{"formula": "intermetallic NdNi4Ag", "sg": "No. 216", "xc": "LDA+U", "remark": "doubtful: the run may have ended in a false, metastable or unconverged electronic or spin state", "near-Fermi-level density of states (DOS, window half-width ≈ 0.2 eV) [states/eV per atom]": 2.554, "DOS spin polarization near E_F [%]": 81.48, "highest spin magnetic moment among all atomic sites [Bohr magnetons]": 2.978}
{"formula": "alpha-ThSi2-type Ge2La", "case": "+0.5% uniaxial strain along [001]", "xc": "r²SCAN", "near-Fermi-level density of states (DOS, window half-width ≈ 0.2 eV) [states/eV per atom]": 0.366}
{"formula": "barium cadmium telluride (BaCd3Te4)", "sg": "No. 123", "case": "on the lattice of BaCa3Te4", "xc": "DFT-LDA", "near-Fermi-level density of states (DOS, window half-width ≈ 0.2 eV) [states/eV per atom]": 0.509}
{"formula": "titanium indium carbide (Ti2InC)", "sg": "No. 194", "case": "-2.25% uniaxial strain along [0001]", "xc": "r2SCAN-L", "near-Fermi-level density of states (DOS, window half-width ≈ 0.2 eV) [states/eV per atom]": 0.317, "ΔE vs. the undeformed cell [meV/atom]": 6.332, "σ (uniaxial, tension positive) [GPa]": -5.636}
{"formula": "orthorhombic BMo", "case": "-1.6% biaxial strain in the (001) plane", "xc": "GGA-PBEsol", "near-Fermi-level density of states (DOS, window half-width ≈ 0.2 eV) [states/eV per atom]": 0.421, "Fermi-surface average of v_F [10⁵ m/s]": 6.131, "ΔE vs. the undeformed cell [meV/atom]": 10.46, "average in-plane stress (tensile positive) [GPa]": -10.59}
{"formula": "intermetallic MgLaZn", "sg": "No. 189", "xc": "BEEF-vdW", "near-Fermi-level density of states (DOS, window half-width ≈ 0.2 eV) [states/eV per atom]": 0.974}
{"formula": "Heusler Co2FeGe", "case": "+1.2% uniaxial strain along [110]", "xc": "MS-PBEl", "near-Fermi-level density of states (DOS, window half-width ≈ 0.2 eV) [states/eV per atom]": 0.275, "Fermi-surface average of v_F [10⁵ m/s]": 5.871, "DOS spin polarization near E_F [%]": 16.30, "highest spin magnetic moment among all atomic sites [Bohr magnetons]": 3.050, "ΔE vs. the undeformed cell [meV/atom]": 1.234, "σ (uniaxial, tension positive) [GPa]": 3.070}
{"formula": "intermetallic HfZrAuAg", "sg": "No. 99", "xc": "r2SCAN+SOC", "near-Fermi-level density of states (DOS, window half-width ≈ 0.2 eV) [states/eV per atom]": 0.512, "Fermi-surface average of v_F [10⁵ m/s]": 4.650}
{"formula": "ZrNb", "sg": "Pm-3m", "xc": "GGA-PBEsol", "near-Fermi-level density of states (DOS, window half-width ≈ 0.2 eV) [states/eV per atom]": 1.879, "Fermi-surface average of v_F [10⁵ m/s]": 4.273}
{"formula": "intermetallic YNiZn4", "sg": "No. 187", "xc": "OFR2", "near-Fermi-level density of states (DOS, window half-width ≈ 0.2 eV) [states/eV per atom]": 0.550}
{"formula": "intermetallic Ta5Mo", "sg": "No. 164", "xc": "HSE", "near-Fermi-level density of states (DOS, window half-width ≈ 0.2 eV) [states/eV per atom]": 0.802, "G_H [GPa]": 71.42, "Young's modulus E in the Hill approximation [GPa]": 192.8, "c11 [GPa]": 303.2, "c12 [GPa]": 179.3, "c13 [GPa]": 164.4}
{"formula": "Ag2Ga2STe3", "sg": "P3m1", "case": "on the lattice of In2Ga2STe3", "xc": "r2SCAN+D3(BJ)", "near-Fermi-level density of states (DOS, window half-width ≈ 0.2 eV) [states/eV per atom]": 0.660}